At the DFT-HSE06 level, CsVCl6 [R-3m] shows a calculated smallest valence-to-conduction band separation at the same k-point of 1.73 eV.
At the DFT-HSE06 level, calcium carbonate (CaCO3) [R32] shows a calculated smallest valence-to-conduction band separation at the same k-point of 7.48 eV.
According to DFT-HSE06, the rubidium protactinium sulfide RbPaS3 [Pnma] has a calculated smallest valence-to-conduction band separation at the same k-point of 2.75 eV.
According to DFT-HSE06, CsSnAsSe3 [R3m] has a calculated smallest valence-to-conduction band separation at the same k-point of 1.59 eV.
At the DFT-HSE06 level, CsCH3 [P63mc] shows a calculated smallest valence-to-conduction band separation at the same k-point of 3.09 eV.
At the HSEsol level, Cs3PS3 [P2_13] shows a calculated smallest valence-to-conduction band separation at the same k-point of 3.30 eV, a density of 3.43 g/cc and a formation energy ΔE_cp relative to the most competing phases of 32 meV/atom.
According to DFT-HSE06, the lanthanum magnesium beryllium hydride LaMgBeH7 [P2_12_12_1] has a calculated smallest valence-to-conduction band separation at the same k-point of 3.81 eV.
At the r2SCAN+U level, BaCoO2 [P21/c] shows a calculated smallest valence-to-conduction band separation at the same k-point of 2.61 eV.